First-principles data

hexagonal SrNiO3, (11-20) plane strained biaxially by +2.4%, remaining dimensions unchanged; PBEsol (remark: doubtful); electron effective mass: 1.31 electron masses
tetragonal Cs2ZnGeSe4 [#125]; HSE06; theoretical band gap: 2.3 eV
rhombohedral InSiP [#160]; PET-OMat-S (machine-learned potential); formation energy: -0.1 eV per atom
LiLuNiGe [F-43m]; LDA; electron effective mass: 0.58 electron masses
HgMg3S3Te [R3m]; mTASK; electron effective mass: 0.60 electron masses
InAl3NAs3 [Pmm2]; PBEsol; bulk modulus: 83 GPa
orthorhombic ordered Ru2Si0.5Ge0.5 [#31]; LDA; density of states within about 0.4 eV of the Fermi level: 0.853 states/eV per atom
monoclinic Mg3BeZn2S6 [#8]; evGW@r²SCAN; theoretical band gap: 5.3 eV